monoclinic lanthanum platinum oxide La4PtO7 (C2/m) was studied in r2SCAN shifted to the HSE06 gap, where its principal index of refraction at λ = 589 nm with vibration direction 60° from c equals 2.12, its refractive index along the b axis at 589 nm equals 2.24 and its n(589 nm) at 17° from the a axis equals 2.26.